First-principles data

| Formula | Symmetry | Case | Theory | Absorber thickness for OD = 3 at λ = 193 nm [nm] | Index of refraction of the film at 193 nm | Film extinction coefficient at 193 nm |
|---|---|---|---|---|---|---|
| LaAuCd | P-62m, no. 189 | gap: HSE06 | r²SCAN, with independent particles | 68 | 1.28 | 1.63 |
| MnB4 | Pnnm, no. 58 | gap: HSE06 | r²SCAN, with independent particles | 52 | 2.15 | 2.01 |
| Sb4Te3 | R-3m, no. 166 | gap: HSE06 | r²SCAN+rVV10, with independent particles | 78 | 1.18 | 1.43 |
| MnP-type MoAs | - | gap: HSE06 | r²SCAN, with independent particles | 38 | 2.14 | 2.72 |
| As8Se3 | R-3m, no. 166 | gap: HSE06 | r²SCAN+D4, with independent particles | 52 | 0.79 | 2.18 |
| Sc2Os5B4 | Pbam, no. 55 | gap: HSE06 | r²SCAN, with independent particles | 41 | 2.16 | 2.54 |
| TaCuSi | Pnma, no. 62 | gap: HSE06 | r²SCAN, with independent particles | 42 | 2.32 | 2.47 |
| TiVN2 | R-3m | gap: HSE06 | PBEsol, with independent particles | 48 | 2.29 | 2.16 |
| Sc2Pt3Si2 | Pbam, no. 55 | gap: HSE06 | r²SCAN, with independent particles | 53 | 1.76 | 2.02 |
| Zr3Sn4Sb2 | C2, no. 5 | gap: HSE06 | r²SCAN, with independent particles | 38 | 1.07 | 2.90 |
| CaW2B6 | Immm, no. 71 | gap: HSE06 | r²SCAN, with independent particles | 57 | 2.19 | 1.84 |
| Hf5C4N | Immm, no. 71 | gap: HSE06 | r²SCAN, with independent particles | 59 | 2.16 | 1.78 |